Calculated properties

Formula & Symmetry & Theory & Drude plasma energy ħΩ_p [eV] & r.m.s. Fermi speed [×10⁵ m/s] & Resistivity–mean free path product (ρλ) [×10⁻¹⁶ Ω m²] & Minimum plasma energy ħω_p [eV] & Maximum Drude plasma frequency [eV] & Product of bulk resistivity and mean free path (ρ$_{0λ}$) along the optimal axis [×10⁻¹⁶ Ω m²] \\
\hline
barium palladium silicide (Ba$_{4}$PdSi$_{3}$) & Pmm2, no. 25 & r²SCAN & 2.11 & 3.38 & 43.8 & 0.69 & 3.29 & 19.4 \\
BaZn$_{2}$ intermetallic & Imma, no. 74 & r²SCAN & 3.52 & 4.80 & 22.0 & 3.27 & 3.90 & 18.3 \\
La2BC2 & C2/m & r²SCAN & 4.03 & 6.14 & 19.2 & 3.59 & 4.73 & 13.9 \\
YSc$_{5}$Al$_{4}$ intermetallic & P4/mmm, no. 123 & r²SCAN & 2.40 & 2.74 & 25.7 & 1.65 & 2.69 & 20.8 \\
La$_{8}$MgCo$_{4}$ intermetallic & C2/m, no. 12 & r²SCAN & 2.07 & 2.45 & 30.3 & 1.69 & 2.43 & 22.8 \\
RhPt & P4/mmm & r²SCAN & 8.93 & 5.13 & 3.41 & 8.84 & 9.10 & 3.35 \\
Tm$_{2}$Co$_{2}$Al intermetallic & Immm, no. 71 & r²SCAN & 2.56 & 2.51 & 20.5 & 2.16 & 2.95 & 16.7 \\
RhAu$_{3}$Zn$_{4}$ intermetallic & P4/mmm, no. 123 & r²SCAN & 6.77 & 10.5 & 11.8 & 5.74 & 7.24 & 10.2 \\
SrCa$_{6}$Ni$_{2}$ intermetallic & Immm, no. 71 & r²SCAN & 2.15 & 2.80 & 32.0 & 2.07 & 2.28 & 28.9 \\
MgAg$_{6}$Ga$_{2}$ intermetallic & C2/m, no. 12 & r²SCAN & 7.21 & 11.3 & 10.9 & 6.97 & 7.51 & 10.2 \\
Mg$_{3}$AgIn$_{2}$ intermetallic & P4/mmm, no. 123 & r²SCAN & 8.05 & 12.2 & 9.90 & 7.76 & 8.19 & 9.82 \\
LaY$_{2}$MgAu$_{4}$ intermetallic & R$\bar{3}$m, no. 166 & r²SCAN & 3.47 & 4.20 & 18.4 & 3.34 & 3.70 & 16.8 \\